compound  symmetry  case  theory  remark  result
(100) Mg2ScCu surface  I4/mmm  film 8.9 angstroms in thickness  r²SCAN  -  density of states within about 0.2 eV of the Fermi level 0.730 states/eV per atom
(001) scheelite LiYF4 surface  -  film 8.0 angstroms in thickness  HSE  -  surface energy 0.68 J/m2
Sc3RuPd2  P4/mmm  -  PET-OMAD-S (machine-learned potential)  -  elastic constant C44 49.96 GPa; Poisson's ratio (Hill average) 0.333; longitudinal speed of sound in a polycrystal 4.963 km/s; transverse speed of sound in a polycrystal 2.484 km/s; elastic Debye temperature 323.6 K
La2Pt5Zn5  Pmmm  Ag substituting for Pt (next to 6 Zn), 1 in 10  PET-OMat-S (machine-learned potential)  -  substitution energy 1.09 eV
CuSiO3  Pmma  -  PBEsol+DMFT  not the ground state  largest lasting moment of a d shell in the paramagnet 0.856 μB; largest instantaneous moment of a d shell 0.937 μB
ordered Sr0.5Ca0.5Co2N2  I422  -  r2SCAN+rVV10  -  volume 14.2 Å³/atom
(100) Al2BP2As surface  I-4m2  film 9.1 angstroms in thickness  HSE  doubtful: it includes the strain energy of another functional's geometry  surface energy 0.82 J/m2
SnTaNbO6  Cm  (010) surface, 3.8 Å film  DFT-LDA  -  electron affinity 3.86 eV
Heusler TiCo2Al  -  -  PBEsol+DMFT  -  largest lasting moment of a d shell in the paramagnet 0.357 μB; largest instantaneous moment of a d shell 1.582 μB
CoPd2Ni5  Immm  -  GGA-PBEsol  -  volume 11.7 Å³/atom
RbNaPb2SbAs  Cm  -  GGA-PBEsol  -  density 5.940 g/cm³; mean distance to the nearest neighbour 2.967 Å; lattice constant a 25.07 Å; lattice constant b 4.412 Å; lattice constant c 7.625 Å; β of the conventional cell 107.5 °
CaCo4P2  P42/mnm  Vac_Co^{0}, 28-atom supercell  PBEsol+DMFT  doubtful: the result may owe much to the strain of another method's geometry  largest lasting moment of a d shell in the paramagnet 0.470 μB; largest instantaneous moment of a d shell 1.483 μB
KMgH9C2O10  P-1  neutral H vacancy (site 1 of 5), 46-atom cell  DD-r2SCANH  -  calculated widest gap near the Fermi level 4.620 eV; calculated gap between filled and empty levels 4.134 eV; net spin moment of the cell 1 μB; largest spin moment on one atom 0.428 μB
ScNbP  Pnma  -  HSE  -  calculated band gap 0.00 eV
IrCuAl6  P4/mmm  -  r²SCAN  -  lattice constant a 3.858 Å; lattice constant c 7.786 Å
LaIrPdAs2  P4/nmm  -  HSE  -  density of states within about 0.4 eV of the Fermi level 0.327 states/eV per atom